{"formula": "TiAuAl intermetallic", "case": "(11-20)-oriented slab, about 11 Å thick, with Ga for the outermost Al", "xc": "DFT-r2SCAN", "remark": "doubtful", "work function [eV]": 4.60}